| Formula | Space group | Case | Functional | Remark | Result |
|---|---|---|---|---|---|
| the gas-phase dissociative ionization e⁻ + NbCl5(SMe2) → NbCl4(SMe2)⁺ + Cl + 2 e⁻ | - | - | r2SCAN-D4//ωB97X-D3(BJ) | not checked against measurements | thermochemical threshold energy at 0 K 10.11 eV |
| (0001)-oriented β-Si3N4 covered by OH and NH species at respective areal densities of 6.0 and 6.0 per nm² | - | etch step (*N)2(*NH)Si(OH) + H2O(g) → (*N)(*NH)Si(OH)2 + *NH (H2O breaking the Si-N back bond (to *N), with a neighbouring group of the surface as the proton's relay), simulation box with 1.50 nm² in-plane area | HSE06-D3(BJ)//r2SCAN+rVV10 with a CCSD(T) cluster correction | not checked against measurements; the surface is metastable, as it has a lower form | adsorption energy before reaction (negative if bound) -0.56 eV; reaction energy (from the separated reactants to the product) 0.78 eV |
| wurtzite AlN | #186 | potassium dopant on an aluminum site (K_{Al}), charge -2, atom: Al with 5 N at 1.92 to 2.19 Å, 4.6 Å from the defect | PBEsol ΔSCF on r2SCAN geometries | such values missed their lab check, which had only other elements | core-level Al 2p binding-energy shift (relative to the perfect crystal) -0.61 eV |
| periclase (MgO) | - | mercury dopant on a magnesium site (Hg_{Mg}), charge +2, spin 1, about Oh symmetry, nucleus: O with 5 Mg at 2.13 to 2.16 Å and 1 Hg at 2.15 Å, 2.15 Å from the atom with the most spin, mean of 6 alike | hybrid DFT (HSE06) | - | principal ¹⁷O hyperfine value (smallest in size) 2.36 MHz; principal ¹⁷O hyperfine value (middle in size) 2.36 MHz; principal ¹⁷O hyperfine value (largest in size) -60.8 MHz; core-polarization part of the isotropic ¹⁷O hyperfine coupling 17.6 MHz |
| organosilicate glass (SiCOH) with one methyl group to each Si (modelled as Si22C22O33H66) | - | one NO molecule, at one cell's bottleneck, centred 2.22 Å from the nearest atom of the undisturbed glass, closest contact O to H 2.39 Å | r2SCAN+rVV10 | not checked against measurements; the glass is a bond-switching model; the search can miss sites where the gas takes an electron or reacts; the gas only turns or shifts at the saddle; the barrier is only a lower bound for its path; a lower path may be missing | barrier to permeation (highest point of the easiest path through the glass, relative to the free gas) 0.08 eV; barrier to diffusion (highest point of the easiest path through the glass, relative to the lowest site) 0.36 eV; zero-point correction to the barrier to permeation 0.03 eV |
| hydroxylated (0001) surface of α-Al2O3 at a bridging OH coverage of 15.3 nm⁻² | - | band of the Hf-O stretch of O bonded to two Al and Hf (mixed with the Al-O stretch of O bonded to two Al and Hf; one mode per cell) at the reacting site before the step O-H* + O-HfCl3* → (O)2HfCl2* + HCl (earlier: HfCl4 binds at O-H and loses Cl as HCl), computational cell 1.4 nm² in area | rev-vdW-DF2 | not checked against measurements | infrared intensity (per cell, field normal to the surface) 95 km/mol |
| bare ruthenium (0001) substrate | - | band of the antisymmetric stretch of H bonded to B and Ru (mixed with the symmetric stretch of H bonded to B and Ru; the lower in wavenumber of 2 such; one mode per cell) at the reacting site after the step BH3 → BH2* + H*, computational cell 1.0 nm² in area | rev-vdW-DF2 | not checked against measurements; the product may have lower forms | infrared intensity (per cell, field normal to the surface) 0.0 km/mol |
| wurtzite OZn | - | magnesium–copper defect pair (Mg_{Zn}–Cu_{Zn}), charge 0, spin 1/2, about C1 symmetry, nucleus: Cu with 4 O at 1.89 to 2.04 Å, part of the defect and with the most spin | DD-PBE0 on HSE06 geometries | - | net spin on the atom (in its Voronoi cell) 0.797 electrons |
| Mn_2 cluster adsorbed on bare tetragonal W2N(001) adopting the β-Mo2N structure | - | lowest-energy configuration found, surface reaction allowed | RPBE | the same calculation in r2SCAN+rVV10 missed its lab check; it reacts with the surface, and a lower structure may well be missing; its magnetic state differs between methods; the surface is metastable, as it has a lower form | binding energy per atom against isolated adatoms (positive if bound) -0.07 eV; binding energy per atom against free atoms (positive if bound) 3.34 eV |
| the first intermediate in the aqueous cleavage of the Si-Si bond of Si(OH)3-SiF3 (a cluster model of silicon) by HF2⁻ | - | 3 further explicit waters, etchant at 1 mol/L, associative path; at this point: adduct | ωB97M-V/SMD//B3LYP-D4 | - | Si-Si Wiberg bond order (bond to the leaving group) 0.71; intrinsic atomic orbital charge on the central Si 1.59 e; intrinsic atomic orbital charge on the leaving Si 1.46 e; Si-F Wiberg bond order (new bond) 0.46 |
| polar Pca2₁ phase of Hf0.5Zr0.5O2 with 12.5 cat.% Ce | - | ε = -2% (biaxial), (111) film, Hf14Zr14Ce4O64 SQS supercell, uniform P reversal, oxygen moving across the cation planes via a Pbcm structure | DFT (r2SCAN) | not checked against measurements | switching barrier 147.1 meV per formula unit; energy of the reversed state relative to the start, with the dopants left in place 8.4 meV per formula unit; spontaneous polarization (half the charge switched along c) 70.8 μC/cm² |
| single Al atom adsorbed on Ag(110) | - | - | r2SCAN+rVV10 | this method missed its lab check on barriers | hopping diffusion barrier in the easiest direction 0.211 eV; hopping diffusion barrier in the second easiest direction 0.957 eV; barrier for exchange with a surface atom 0.174 eV |
| cubic In2O3 | - | vacancy–zinc defect pair (V_{In}–Zn_{In}), 6-fold O-coordinated In site (mean distance 2.18 Å) and 6-fold O-coordinated In site (mean distance 2.19 Å), total magnetic moment 4 μB for q = +2 and 3 μB for q = +1 | hybrid DFT (HSE06) | the same atoms are lower as another defect; the spin is unsure; such values missed their lab check | effective phonon energy (charge +2, along the +2/+1 configuration coordinate) 26 meV; relaxation energy (charge +1, from the geometry of charge +2) 1.07 eV; Huang Rhys factor (charge +1, from the geometry of charge +2) 32; effective phonon energy (charge +1, along the +2/+1 configuration coordinate) 30 meV; emission width at 0 K (electron capture at charge +2) 0.47 eV |
| gas-phase dissociation NbCl5(NMe3)⁺ (in loosely held pieces) → NbCl5 + NMe3⁺ | - | - | ωB97M-V//ωB97X-D3(BJ) | not checked against measurements | dissociation energy at 0 K 0.42 eV |
| bare GaN(10-10) surface | - | ordered monolayer of the phosphonic acid C6H2F5O3P (R-PO(OH)2 → RPO3H* + H*, R = pentafluorophenyl, H* on a surface anion), 4.06 molecules/nm², 2 per cell | BEEF-vdW on rev-vdW-DF2 geometries | not checked against measurements; protons moved, so the layer isn't quite the equation's product | reaction energy per molecule (from the uncoated surface and the gas, negative if favourable) -4.07 eV |
| shorted FeCAP made of (001)-oriented Pca21 Hf0.5Zr0.5O2 and Mo(110) electrodes | - | film of 8 cation layers, cation-ordered alloy, lattice-matched bcc Mo, sharp interfaces and a single domain, cubic fluorite as the P = 0 reference, upward polarization, one extra H atom between bottom-counted cation planes 1 and 2, areal density (1/79) Å⁻², no net charge in the cell, plane numbering starting at the interface P points away from | r2SCAN+rVV10 | not checked against measurements | defect-induced band shift relative to the Fermi level in cation plane 1 -0.16 eV; defect-induced band shift relative to the Fermi level in cation plane 2 -0.23 eV; defect-induced band shift relative to the Fermi level in cation plane 3 -0.23 eV; defect-induced band shift relative to the Fermi level in cation plane 4 -0.18 eV; defect-induced band shift relative to the Fermi level in cation plane 5 -0.14 eV; defect-induced band shift relative to the Fermi level in cation plane 6 -0.09 eV |
| GaN/SiO2 heterostructure formed on the polar surfaces of GaN | - | Ga dangling bond (backed by three N) with added O (charge +1; 0.3 Å into the GaN from the interface at the Ga face (0001) of GaN; nearest its centre are Ga at 0.9 Å, O at 0.9 Å and N at 1.8 Å) in a stack | PBEsol on HSE06 geometries | atoms' shifts narrowly missed their lab check; one small model of the interface | initial-state N 1s binding-energy shift caused by the defect (one atom 3.6 Å from the defect's centre) 0.63 eV; initial-state Ga 2p binding-energy shift caused by the defect (mean over 2 atoms 3.7 Å from the defect's centre, the lower in value of 2 sorts there) 0.52 eV; initial-state Ga 2p binding-energy shift caused by the defect (one atom 3.7 Å from the defect's centre, the higher in value of 2 sorts there) 0.57 eV; initial-state O 1s binding-energy shift caused by the defect (one atom 3.9 Å from the defect's centre) 0.26 eV; initial-state N 1s binding-energy shift caused by the defect (one atom 4.1 Å from the defect's centre) 0.43 eV |
| a-In-Ga-O (cation ratio In:Ga = 2:1) | - | In atom (bonded to 5 O; to 6 O without the defect; 2.65 Å from the defect) at an O vacancy (charge 0; the missing O was bonded to 2 In and 2 Ga; nearest metals Ga at 1.6 Å, Ga at 1.7 Å, In at 2.6 Å, In at 2.8 Å and Ga at 3.4 Å) | DFT (r2SCAN) | not checked against measurements; a learned potential made the glass; includes a lasting rearrangement of the glass; with the core hole its sign may differ | initial-state In 1s binding-energy shift (relative to its element's mean in the defect-free film) 0.34 eV; initial-state In 1s binding-energy shift (relative to the same atom without the defect) 0.08 eV |
| m-HfO2 | - | hydrogen–barium defect pair (H_{i}–Ba_{Hf}), charge 0, spin 1/2, about C1 symmetry, nucleus: H with 1 O at 0.97 Å, 1 Hf at 2.37 Å and 1 Ba at 2.95 Å, part of the defect, 5.6 Å from the atom with the most spin | hybrid DFT (HSE06) | this charge is never the stable one | principal ¹H hyperfine value (smallest in size) -0.62 MHz; principal ¹H hyperfine value (middle in size) -0.79 MHz; principal ¹H hyperfine value (largest in size) 1.45 MHz |
| post-reaction complex of the gas-phase protolysis HfH2(CH3O)2 + H2 → HfH3(CH3O) + CH3OH | - | S = 0 | ωB97X-D3(BJ) | - | Hf-O distance (bond that the reaction breaks) 2.30 Å; Hf-O Mayer bond order (bond that the reaction breaks) 0.29; H-H distance (bond that the reaction breaks) 2.45 Å; H-H Mayer bond order (bond that the reaction breaks) 0.00; Hf-H distance (bond that the reaction forms) 1.89 Å; Hf-H Mayer bond order (bond that the reaction forms) 0.93 |
| F2 on the bare palladium (111) surface | - | coverage 0.95 per nm², reacted: split into 2 × F (on Pd), 1 F-F bond opened | vdW-DF2 | - | shortest bond from adsorbate F to surface Pd 2.29 Å |
| zinc-blende InP | #216 | rhenium dopant on an indium site (Re_{In}), total spin moment of 2 μB in the +2 charge state and 1 μB in the +1 charge state | HISS | - | mass-weighted displacement ΔQ between the charge states (+2/+1) 1.55 amu^½ Å; largest displacement of an atom between the charge states (+2/+1) 0.04 Å |
| cyclo[C(CH3)(SiH3)CHCHCHCH] in the adsorbed state on the (210) facet of HfSi terminated by silicon (Miller indices for b < c < a) | - | - | RPBE//rev-vdW-DF2 | the same calculation in rev-vdW-DF2 missed its lab check | adsorption energy (negative if bound) -0.56 eV; formation energy (against CH4(g), SiH4(g) and H2(g)) 6.95 eV |
| sphalerite-type CdTe | - | interstitial ruthenium (Ru_{i}) | hybrid DFT (HSE06) | a lower state may be missing; this method missed its lab check | lowest stable charge 0.00 e |
| free monolayer of h-BN | - | one impact of a neutral 25 eV Ar atom, incident along the normal, on a line that passes 0.71 Å from B at the top and 0.73 Å from N at the top, slab at 0 K, at the moment of the greatest force on the projectile | r2SCAN+rVV10 on r2SCAN geometries | not checked against measurements; one trajectory, not a mean | potential energy (relative to the slab at rest and the projectile far away) 11.76 eV |
| (101) surface of α-cristobalite SiO2 with 4.9 Q³ silanols per nm² | - | reaction O-AlMe2* + iPrOH → O-AlMe(OiPr)* + CH4 (co-reactant's ligand exchange; following O-H* + AlMe3 → O-AlMe2* + CH4; the grafted Al is bonded to one O and one OH of the surface), simulation box cross-sectional area: 1.63 nm2 | r2SCAN+rVV10 | this method missed its lab check on barriers | activation barrier (from the adsorbed state) 0.84 eV; transition-state energy (relative to the separated reactants) -0.30 eV; reverse barrier (from the adsorbed products) 1.12 eV |
| amorphous-phase CaMgSi2O6 | - | reaction Mg-O + HF → Mg-F + H-O of one molecule with one Mg-O bond, 3 typical bonds, averaged | rev-vdW-DF2 on r2SCAN+rVV10 geometries | the same calculation in r2SCAN+rVV10 missed its lab check on reaction energies; a learned potential made the glass; the search is unsure in glasses with a metal; many such bonds gave no path; at some sites the attacked bond doesn't fully break | reaction energy (from the free gas and the empty glass, negative if favourable) -0.32 eV |
| SiH3OC(CH3)(CHC(CH3)(O))/Ir(100) | - | - | rev-vdW-DF2 | this method missed its lab check; a lower, chelated state may have been missed | adsorption energy (negative if bound) -2.09 eV; formation energy (against CH4(g), H2O(g), SiH4(g) and H2(g)) 3.06 eV |
| Se vacancy near the interface of a-Al2O3 on single-layer WSe2 | - | depth 1.5 Å in the WSe2 monolayer from interface 2, 3 W neighbours | r2SCAN+rVV10 | one site in one model; the same calculation in HSE06 missed its lab check | transition level above valence band of monolayer WSe2 (0/-1) 1.04 eV |
| Ta2O5 (amorphous, OH coverage 4.7 nm⁻²) | - | reaction O-TaCl4* + H2O → O-TaCl3(OH)* + HCl (co-reactant's ligand exchange; following O-H* + TaCl5 → O-TaCl4* + HCl; the grafted Ta is bonded to one O of the surface; one surface proton has also moved), simulation box cross-sectional area: 1.27 nm2 | r2SCAN+rVV10 | this method missed its lab check on barriers; one patch of a glass that a learned potential made; the barrier may be largely the molecule's release from another site; the reference surface relaxed to a lower form | activation barrier (from the adsorbed state) 0.95 eV; transition-state energy (relative to the separated reactants) -0.04 eV; reverse barrier (from the adsorbed products) 0.13 eV; overall barrier (largest rise from any state to a later one, desorption included) 1.29 eV |
| vacuum-separated ZrO2 (001) slab containing 6 cation layers and constructed from the monoclinic structure (space group P21/c) | - | 2×1 cell, bare, 1 Al on Zr sites and 1 F on O sites per 54 Å² cell, dopants in the middle layers | r2SCAN+rVV10 | not checked against measurements | mean effective coordination number of Al 5.1; mean bond length of Al 1.907 Å; mean Bader charge of Al 2.52 e; mean number of cations bound to F 2; mean bond length of F 2.260 Å; mean Bader charge of F -0.83 e |
| amorphous phase of In-Ga-Zn-O with 1:4:1 cation stoichiometry | - | O atom (bonded to 2 Ga and 1 Zn; 3.31 Å from the defect) at interstitial H (charge -1; as a hydroxyl; nearest metals Ga at 2.5 Å, Zn at 2.7 Å, In at 2.7 Å, Ga at 3.0 Å and In at 3.0 Å) | DFT (r2SCAN) | such values missed their lab check; a learned potential made the glass; it may ionize in a larger cell; metals trap two of the electrons, and in HSE06 such forms are almost never as stable as charge +1; includes a lasting rearrangement of the glass | quadrupole coupling C_Q of ¹⁷O 3.94 MHz; field-gradient asymmetry η 0.69 |